Simulation summary

We ran r²SCAN on Hf6Fe16Si7 (space group Fm-3m) and found that its elastic shear modulus is 69 GPa and its E-modulus is 182 GPa.
We ran r2SCAN+rVV10 on ordered GeSe0.8S0.2 (space group C2/m) and found that its elastic shear modulus is 51 GPa and its E-modulus is 122 GPa.
We ran r2SCAN+rVV10 on LaPd5Sb (space group P4/mmm) and found that its elastic shear modulus is 33 GPa and its E-modulus is 90 GPa.
When LiCaPaF8 (space group I-4) is calculated with r²SCAN, the elastic shear modulus is 13 GPa and the E-modulus is 35 GPa.